Computed values

Compound & Symmetry & Theory & Refractive index nb at 589 nm & Index of refraction at 589 nm for light polarized 54° from the c-axis & Principal refractive index at 589 nm (36° from a) \\
\hline
CsRb3Hg2Pb2 & Pm & r²SCAN shifted to the HSE06 gap & 2.75 & 3.07 & 2.02 \\